Au1 Pd5 Sc2 in Pbam by r2SCAN -> imaginary part of the interband dielectric function at 0.5 eV 8.3, imaginary part of the interband dielectric function at 0.75 eV 5.9, imaginary part of the interband dielectric function at 1 eV 2.8, imaginary part of the interband dielectric function at 1.25 eV 5.3, imaginary part of the interband dielectric function at 1.5 eV 16, imaginary part of the interband dielectric function at 2 eV 35
Al1 Mg3 Zn1 in C2/m by r2SCAN -> imaginary part of the interband dielectric function at 3 eV 6.9, imaginary part of the interband dielectric function at 5 eV 1.3